Calculated properties

We ran r2SCAN on hexagonal CaH<sub>2</sub> and found that its mean Bader atomic volume of calcium is 13.0 Å^3 and its mean Bader atomic volume of hydrogen is 10.1 Å^3.

We ran r2SCAN on Sc3Au4Zn2 in C2/m and found that its ε″ (interband, 3 eV) is 11 and its ε″ (interband, 5 eV) is 8.3.

When VNb<sub>7</sub> in #139 is calculated with r2SCAN, the C11 is 213 GPa, the C12 is 155 GPa, the C13 is 119 GPa, the C33 is 236 GPa, the C44 is 19.5 GPa and the C66 is 58.8 GPa.

We ran r2SCAN on LaRbO<sub>2</sub> in #194 and found that its main component V<sub>zz</sub> of the EFG tensor at Rb is -8.82 ×10²¹ V/m², its asymmetry parameter of the electric field gradient at Rb is 0.00, its modulus of the rubidium nuclear quadrupole coupling e²Qq/h is 28.5 MHz, its highest ν<sub>NQR</sub>(Rb) is 14.2 MHz, its main component V<sub>zz</sub> of the EFG tensor at La is 19.2 ×10²¹ V/m² and its asymmetry parameter of the electric field gradient at La is 0.00.

When PuSc<sub>2</sub>Li<sub>3</sub>Te<sub>6</sub> in #12 is calculated with HSE06, the calculated E<sub>gap</sub> is 1.4 eV.

When Y3NTe3 in Pnma is calculated with r²SCAN+rVV10, the 4d orbital population per Y atom (occupied states) is 1.7, the mean energy of the filled yttrium 4d states measured from the valence band edge is -2.66 eV, the 2p orbital population per N atom (occupied states) is 4.1, the mean energy of the filled nitrogen 2p states measured from the valence band edge is -2.33 eV, the 5s orbital population per Te atom (occupied states) is 1.7 and the mean energy of the filled tellurium 5s states measured from the valence band edge is -10.69 eV.

When PdBF<sub>5</sub> in #15 is calculated with r²SCAN+rVV10, the energy above hull (E<sub>hull</sub>) is 38 meV/atom, the atomisation energy per atom is 4.47 eV atom⁻¹ and the D<sub>calc</sub> is 4.06 g/cm^3.

When Nb<sub>4</sub>CAs<sub>2</sub> in #55 is calculated with r2SCAN, the ε″ (interband, 0.5 eV) is 70, the ε″ (interband, 0.75 eV) is 45, the ε″ (interband, 1 eV) is 36, the ε″ (interband, 1.25 eV) is 32, the ε″ (interband, 1.5 eV) is 27 and the ε″ (interband, 2 eV) is 22.

We ran r2SCAN on Pd<sub>2</sub>MgY in #225 and found that its ω<sub>p</sub> is 6.40 eV, its r.m.s. Fermi speed is 7.90 ×10⁵ m/s and its figure of merit ρ<sub>0λ</sub> is 9.72 ×10⁻¹⁶ Ω m².

When RbCu3S2 in C2/m is calculated with r²SCAN shifted to the HSE06 gap, the zero-frequency electronic refractive index is 2.60, the high-frequency dielectric constant ε<sub>∞</sub> is 6.74, the index of refraction at 589 nm is 2.95, the long-wavelength birefringence is 0.192, the birefringence (λ = 589 nm) is 0.379 and the photon energy hν at the 1 per micron onset of direct absorption is 1.67 eV.

We ran r2SCAN on AlPd<sub>2</sub>Ba in #59 and found that its ε″ (interband, 3 eV) is 7.6 and its ε″ (interband, 5 eV) is 3.7.

We ran r2SCAN on Sn<sub>3</sub>AuCa<sub>4</sub> in #123 and found that its ε<sub>1</sub> at 633 nm is -7.2 and its absorptive part ε<sub>2</sub> of the complex permittivity for 633 nm light is 11.